Simulation summary

Ru at the Σ5 (210)[001] symmetric tilt grain boundary in fcc Rh (1.24 solute atoms per nm²) was studied in RPBE (remark: the same calculation in r2SCAN missed its lab check), where its ΔE_seg of the lowest-energy segregation site vs. the most stable bulk Rh site (negative = favourable) equals -0.05 eV.